{"formula": "amorphous In-Zn oxide (In:Zn = 1:3)", "case": "O atom (bonded to 2 In and 1 Zn; 2.57 Å from the defect) at interstitial H (charge -1; as H on metal; nearest metals Zn at 1.7 Å, In at 1.9 Å, Zn at 2.2 Å, In at 2.5 Å and Zn at 2.9 Å)", "xc": "r2SCAN", "remark": "such values missed their lab check; a learned potential made the glass; usually not the lowest form at this charge", "quadrupole coupling C_Q of ¹⁷O [MHz]": -3.35, "field-gradient asymmetry η": 0.74}
{"formula": "amorphous mixed oxide of indium, gallium and zinc in the atomic proportions 3:2:1", "case": "O atom (bonded to 2 In and 2 Ga; 3.41 Å from the defect) at an O vacancy holding one H (charge -1; as H on metal; the missing O was bonded to 1 In, 1 Ga and 1 Zn; nearest metals In at 1.9 Å, Ga at 2.0 Å, Zn at 2.4 Å, In at 2.5 Å and Ga at 3.0 Å)", "xc": "r2SCAN", "remark": "such values missed their lab check; a learned potential made the glass; it may ionize in a larger cell; metals trap two of the electrons, and in HSE06 such forms are almost never as stable as charge +1; includes a lasting rearrangement of the glass", "quadrupole coupling C_Q of ¹⁷O [MHz]": -3.51, "field-gradient asymmetry η": 0.66}
{"formula": "amorphous mixed oxide of indium, gallium and zinc in the atomic proportions 5:1:6", "case": "O atom (bonded to 3 In; 3.35 Å from the defect) at interstitial H (charge -1; as a hydroxyl; nearest metals Zn at 2.5 Å, Zn at 2.6 Å, Ga at 2.6 Å, Zn at 2.7 Å and Zn at 3.0 Å)", "xc": "LAK on r2SCAN geometries", "remark": "such values missed their lab check; a learned potential made the glass; it may ionize in a larger cell; metals trap two of the electrons, and in HSE06 such forms are almost never as stable as charge +1; includes a lasting rearrangement of the glass", "quadrupole coupling C_Q of ¹⁷O [MHz]": 5.13}
{"formula": "amorphous mixed oxide of indium, gallium and zinc in the atomic proportions 1:4:1", "case": "O atom (bonded to 3 Ga; 2.52 Å from the defect) at an O vacancy holding one H (charge -1; as H on metal; the missing O was bonded to 1 In, 1 Ga and 1 Zn; nearest metals Zn at 2.2 Å, Ga at 2.2 Å, In at 2.5 Å, Ga at 2.8 Å and Zn at 3.1 Å)", "xc": "LAK on r2SCAN geometries", "remark": "such values missed their lab check; a learned potential made the glass; it may ionize in a larger cell; metals trap two of the electrons, and in HSE06 such forms are almost never as stable as charge +1", "quadrupole coupling C_Q of ¹⁷O [MHz]": 4.46}
{"formula": "amorphous In-Ga oxide (In:Ga = 1:5)", "case": "O atom (bonded to 3 Ga at 1.88 to 1.91 Å), defect-free, quenched sample 8", "xc": "r2SCAN", "remark": "such values missed their lab check; a learned potential made the glass", "quadrupole coupling C_Q of ¹⁷O [MHz]": 5.73, "field-gradient asymmetry η": 0.83}
{"formula": "amorphous In-Ga-Zn oxide (In:Ga:Zn = 2:1:3)", "case": "O atom (bonded to 2 In and 2 Zn at 1.95 to 2.20 Å), defect-free, quenched sample 6", "xc": "r2SCAN", "remark": "such values missed their lab check; a learned potential made the glass", "quadrupole coupling C_Q of ¹⁷O [MHz]": 1.53, "field-gradient asymmetry η": 0.56}
{"formula": "amorphous mixed oxide of indium, gallium and zinc in the atomic proportions 2:3:1", "case": "O atom (bonded to 2 In and 1 Ga; 3.43 Å from the defect) at interstitial H (charge -1; as a hydroxyl; nearest metals Ga at 2.3 Å, Ga at 2.3 Å, Ga at 2.7 Å, In at 2.8 Å and In at 2.9 Å)", "xc": "r2SCAN", "remark": "such values missed their lab check; a learned potential made the glass; metals trap two of the electrons, and in HSE06 such forms are almost never as stable as charge +1", "quadrupole coupling C_Q of ¹⁷O [MHz]": 5.34, "field-gradient asymmetry η": 0.23}
{"formula": "amorphous mixed oxide of indium, gallium and zinc in the atomic proportions 1:3:6", "case": "O atom (bonded to 2 Ga and 2 Zn; to 1 Ga and 2 Zn without the defect; 3.21 Å from the defect) at interstitial H (charge -1; as a hydroxyl; nearest metals Zn at 2.2 Å, Zn at 2.4 Å, Ga at 2.4 Å, Zn at 2.7 Å and Zn at 2.8 Å)", "xc": "r2SCAN", "remark": "such values missed their lab check; a learned potential made the glass; metals trap two of the electrons, and in HSE06 such forms are almost never as stable as charge +1; includes a lasting rearrangement of the glass", "quadrupole coupling C_Q of ¹⁷O [MHz]": 1.41, "field-gradient asymmetry η": 0.62}
{"formula": "amorphous Ga-Zn mixed oxide with a molar Ga-to-Zn ratio of 1:1", "case": "O atom (bonded to 4 Zn; 3.72 Å from the defect) at an O vacancy (charge +2; the missing O was bonded to 3 Ga; nearest metals Ga at 1.8 Å, Ga at 1.8 Å, Ga at 2.3 Å, Zn at 3.3 Å and Zn at 3.4 Å)", "xc": "r2SCAN", "remark": "such values missed their lab check; a learned potential made the glass; includes a lasting rearrangement of the glass", "quadrupole coupling C_Q of ¹⁷O [MHz]": 2.93, "field-gradient asymmetry η": 0.67}
{"formula": "amorphous mixed oxide of indium, gallium and zinc in the atomic proportions 1:3:2", "case": "O atom (bonded to 2 In and 1 Ga; 2.71 Å from the defect) at an O vacancy holding one H (charge +1; as H on metal; the missing O was bonded to 2 Ga and 1 Zn; nearest metals Ga at 1.8 Å, Ga at 1.9 Å, Zn at 2.2 Å, Ga at 2.9 Å and Zn at 3.4 Å)", "xc": "HSE06 on r2SCAN geometries", "remark": "such values missed their lab check; a learned potential made the glass; the sign means little, as η is near 1", "quadrupole coupling C_Q of ¹⁷O [MHz]": 4.03}
{"formula": "amorphous Ga-Zn mixed oxide with a molar Ga-to-Zn ratio of 5:1", "case": "O atom (bonded to 3 Ga; 2.40 Å from the defect) at interstitial H (charge -1; as H on metal; nearest metals Ga at 1.6 Å, Ga at 2.1 Å, Ga at 2.5 Å, Ga at 3.0 Å and Ga at 3.7 Å)", "xc": "HSE06 on r2SCAN geometries", "remark": "such values missed their lab check; a learned potential made the glass; usually not the lowest form at this charge; includes a lasting rearrangement of the glass", "quadrupole coupling C_Q of ¹⁷O [MHz]": 5.26}
{"formula": "amorphous In-Ga mixed oxide with a molar In-to-Ga ratio of 2:1", "case": "O atom (bonded to 3 In; to 3 In and 1 Ga without the defect; 1.87 Å from the defect) at an O vacancy (charge +2; the missing O was bonded to 2 In and 2 Ga; nearest metals In at 1.8 Å, Ga at 2.1 Å, In at 2.2 Å, Ga at 2.6 Å and Ga at 3.4 Å)", "xc": "r2SCAN", "remark": "such values missed their lab check; a learned potential made the glass; includes a lasting rearrangement of the glass", "quadrupole coupling C_Q of ¹⁷O [MHz]": 4.51, "field-gradient asymmetry η": 0.53}
{"formula": "amorphous In-Zn mixed oxide with a molar In-to-Zn ratio of 1:2", "case": "O atom (bonded to 1 In and 2 Zn; 2.95 Å from the defect) at an O vacancy holding two H (charge +2; as one H on metal and a hydroxyl; the missing O was bonded to 2 In and 2 Zn; nearest metals Zn at 1.9 Å, In at 2.4 Å, Zn at 2.7 Å, In at 2.7 Å and Zn at 3.1 Å)", "xc": "r2SCAN", "remark": "such values missed their lab check; a learned potential made the glass", "quadrupole coupling C_Q of ¹⁷O [MHz]": 3.48, "field-gradient asymmetry η": 0.39}
{"formula": "a-Ga2O3", "case": "O atom (bonded to 3 Ga at 1.82 to 2.00 Å) (the lower in coupling of 2 such), defect-free quenched configuration #7", "xc": "r2SCAN", "remark": "such values missed their lab check; a learned potential made the glass", "quadrupole coupling C_Q of ¹⁷O [MHz]": 5.90, "field-gradient asymmetry η": 0.66}
{"formula": "amorphous mixed oxide of indium, gallium and zinc in the atomic proportions 2:1:2", "case": "O atom (bonded to 1 In, 1 Ga and 2 Zn; 2.99 Å from the defect) at an O vacancy holding two H (charge 0; as two H on metals; the missing O was bonded to 2 In and 1 Zn; nearest metals Zn at 2.0 Å, In at 2.1 Å, Zn at 2.9 Å, In at 3.1 Å and Zn at 3.4 Å)", "xc": "LAK on r2SCAN geometries", "remark": "such values missed their lab check; a learned potential made the glass; includes a lasting rearrangement of the glass", "quadrupole coupling C_Q of ¹⁷O [MHz]": -1.13}
{"formula": "amorphous In-Ga-Zn oxide (In:Ga:Zn = 2:1:1)", "case": "O atom (bonded to 3 In; 3.65 Å from the defect) at interstitial H (charge -1; as a hydroxyl; nearest metals Zn at 2.6 Å, Ga at 2.7 Å, In at 2.7 Å, In at 2.7 Å and Zn at 3.1 Å)", "xc": "HSE06 on r2SCAN geometries", "remark": "such values missed their lab check; a learned potential made the glass; it may ionize in a larger cell; metals trap two of the electrons, and in HSE06 such forms are almost never as stable as charge +1", "quadrupole coupling C_Q of ¹⁷O [MHz]": 4.44}
{"formula": "amorphous mixed oxide of indium, gallium and zinc in the atomic proportions 3:1:2", "case": "O atom (bonded to 2 In and 2 Zn; to 2 In and 1 Zn without the defect; 3.80 Å from the defect) at an O vacancy (charge 0; the missing O was bonded to 2 In, 1 Ga and 1 Zn; nearest metals In at 1.7 Å, Ga at 1.8 Å, In at 2.7 Å, Zn at 2.7 Å and Ga at 3.6 Å)", "xc": "r2SCAN", "remark": "such values missed their lab check; a learned potential made the glass", "quadrupole coupling C_Q of ¹⁷O [MHz]": -3.30, "field-gradient asymmetry η": 0.63}
{"formula": "InGaZnO4 (amorphous, quench rate = 3 K/ps)", "case": "O atom (bonded to 1 In, 1 Ga and 1 Zn at 1.82 to 2.07 Å) (the lower in coupling of 2 such), defect-free quenched configuration #6", "xc": "r2SCAN", "remark": "such values missed their lab check; a learned potential made the glass", "quadrupole coupling C_Q of ¹⁷O [MHz]": 4.71, "field-gradient asymmetry η": 0.21}
{"formula": "amorphous In-Zn oxide (In:Zn = 1:5)", "case": "O atom (neighbours Zn at 1.89 Å (which has 3 O), Zn at 1.89 Å (4 O), Zn at 1.90 Å (4 O); 3.46 Å from the defect) at an O vacancy with one H 2.2 Å away (charge -1; as H on metal; the missing O was bonded to 4 Zn; the metals nearest to the vacant site are Zn at 1.6 Å, Zn at 1.6 Å, Zn at 1.9 Å, Zn at 2.3 Å and Zn at 3.4 Å)", "xc": "r2SCAN", "remark": "such values missed their lab check; a learned potential made the glass; it may ionize in a larger cell; metals trap two of the electrons, and in HSE06 such forms are almost never as stable as charge +1", "quadrupole coupling C_Q of ¹⁷O [MHz]": 4.26, "field-gradient asymmetry η": 0.34}
{"formula": "amorphous Ga-Zn mixed oxide with a molar Ga-to-Zn ratio of 2:1", "case": "O atom (bonded to 3 Ga at 1.87 to 1.92 Å) (the lower in coupling of 2 such), defect-free quenched configuration #7", "xc": "r2SCAN", "remark": "such values missed their lab check; a learned potential made the glass", "quadrupole coupling C_Q of ¹⁷O [MHz]": 5.50, "field-gradient asymmetry η": 0.45}
{"formula": "amorphous In-Zn oxide (In:Zn = 2:1)", "case": "O atom (bonded to 4 In; 3.91 Å from the defect) at an O vacancy (charge 0; the missing O was bonded to 1 In and 2 Zn; nearest metals Zn at 1.7 Å, In at 1.8 Å, Zn at 2.4 Å, In at 3.5 Å and In at 3.5 Å)", "xc": "HSE06 on r2SCAN geometries", "remark": "such values missed their lab check; a learned potential made the glass; includes a lasting rearrangement of the glass; the sign means little, as η is near 1", "quadrupole coupling C_Q of ¹⁷O [MHz]": 2.60}
{"formula": "amorphous mixed oxide of indium, gallium and zinc in the atomic proportions 1:2:1", "case": "O atom (bonded to 3 In; 3.22 Å from the defect) at an O vacancy holding one H (charge -1; as H on metal; the missing O was bonded to 2 In, 1 Ga and 1 Zn; nearest metals Zn at 1.9 Å, In at 2.3 Å, In at 2.3 Å, Ga at 2.5 Å and In at 3.4 Å)", "xc": "LAK on r2SCAN geometries", "remark": "such values missed their lab check; a learned potential made the glass; it may ionize in a larger cell; metals trap two of the electrons, and in HSE06 such forms are almost never as stable as charge +1", "quadrupole coupling C_Q of ¹⁷O [MHz]": 4.01}
{"formula": "amorphous mixed oxide of indium, gallium and zinc in the atomic proportions 3:1:1", "case": "O atom (bonded to 4 In; 2.72 Å from the defect) at interstitial H (charge -1; as H on metal; nearest metals Ga at 1.8 Å, In at 1.9 Å, Zn at 3.0 Å, In at 3.4 Å and In at 3.4 Å)", "xc": "r2SCAN", "remark": "such values missed their lab check; a learned potential made the glass; usually not the lowest form at this charge", "quadrupole coupling C_Q of ¹⁷O [MHz]": 2.41, "field-gradient asymmetry η": 0.20}
{"formula": "a-In2O3", "case": "O atom (bonded to 4 In at 2.11 to 2.30 Å), defect-free quenched configuration #5", "xc": "r2SCAN", "remark": "such values missed their lab check; a learned potential made the glass", "quadrupole coupling C_Q of ¹⁷O [MHz]": 2.17, "field-gradient asymmetry η": 0.69}
{"formula": "amorphous In-Ga mixed oxide with a molar In-to-Ga ratio of 1:2", "case": "O atom (bonded to 2 In and 1 Ga at 1.93 to 2.16 Å), defect-free quenched configuration #6", "xc": "r2SCAN", "remark": "such values missed their lab check; a learned potential made the glass", "quadrupole coupling C_Q of ¹⁷O [MHz]": 3.55, "field-gradient asymmetry η": 0.20}
{"formula": "amorphous Ga-Zn mixed oxide with a molar Ga-to-Zn ratio of 1:2", "case": "O atom (bonded to 3 Zn; 2.80 Å from the defect) at interstitial H (charge -1; as a hydroxyl; nearest metals Zn at 2.4 Å, Zn at 2.5 Å, Ga at 2.6 Å, Zn at 2.7 Å and Ga at 3.2 Å)", "xc": "HSE06 on r2SCAN geometries", "remark": "such values missed their lab check; a learned potential made the glass; the structure isn't a minimum in HSE06; metals trap two of the electrons, and in HSE06 such forms are almost never as stable as charge +1; includes a lasting rearrangement of the glass", "quadrupole coupling C_Q of ¹⁷O [MHz]": 4.64}
{"formula": "amorphous In-Zn mixed oxide with a molar In-to-Zn ratio of 5:1", "case": "O atom (bonded to 3 In and 1 Zn; 2.79 Å from the defect) at an O vacancy holding two H (charge +2; as one H on metal and a hydroxyl; the missing O was bonded to 3 In; nearest metals In at 2.0 Å, In at 2.3 Å, In at 2.7 Å, Zn at 2.8 Å and In at 3.5 Å)", "xc": "r2SCAN", "remark": "such values missed their lab check; a learned potential made the glass", "quadrupole coupling C_Q of ¹⁷O [MHz]": 2.80, "field-gradient asymmetry η": 0.84}
{"formula": "amorphous In-Ga mixed oxide with a molar In-to-Ga ratio of 3:1", "case": "O atom (bonded to 2 In and 1 Ga; to 3 In and 1 Ga without the defect; 3.33 Å from the defect) at interstitial H (charge -1; as a hydroxyl; nearest metals In at 2.3 Å, In at 2.4 Å, In at 2.7 Å, In at 2.9 Å and In at 2.9 Å)", "xc": "LAK on r2SCAN geometries", "remark": "such values missed their lab check; a learned potential made the glass; metals trap two of the electrons, and in HSE06 such forms are almost never as stable as charge +1", "quadrupole coupling C_Q of ¹⁷O [MHz]": 2.98}
{"formula": "amorphous mixed oxide of indium, gallium and zinc in the atomic proportions 1:1:2", "case": "O atom (bonded to 2 In and 1 Ga at 1.84 to 2.15 Å), defect-free quenched configuration #8", "xc": "HSE06 on r2SCAN geometries", "remark": "such values missed their lab check; a learned potential made the glass", "quadrupole coupling C_Q of ¹⁷O [MHz]": 4.69}
{"formula": "amorphous mixed oxide of indium, gallium and zinc in the atomic proportions 4:1:1", "case": "O atom (bonded to 2 In and 1 Ga; 4.00 Å from the defect) at an O vacancy holding one H (charge -1; as H on metal; the missing O was bonded to 4 In; nearest metals In at 1.9 Å, In at 1.9 Å, In at 2.2 Å, In at 2.7 Å and In at 3.9 Å)", "xc": "LAK on r2SCAN geometries", "remark": "such values missed their lab check; a learned potential made the glass; it may ionize in a larger cell; metals trap two of the electrons, and in HSE06 such forms are almost never as stable as charge +1", "quadrupole coupling C_Q of ¹⁷O [MHz]": 2.99}
{"formula": "amorphous In-Ga-Zn oxide (In:Ga:Zn = 10:1:1)", "case": "O atom (bonded to 3 In; 3.09 Å from the defect) at interstitial H (charge -1; as a hydroxyl; nearest metals In at 2.6 Å, In at 2.6 Å, In at 2.7 Å, In at 2.8 Å and In at 3.1 Å)", "xc": "HSE06 on r2SCAN geometries", "remark": "such values missed their lab check; a learned potential made the glass; it may ionize in a larger cell; metals trap two of the electrons, and in HSE06 such forms are almost never as stable as charge +1", "quadrupole coupling C_Q of ¹⁷O [MHz]": 5.10}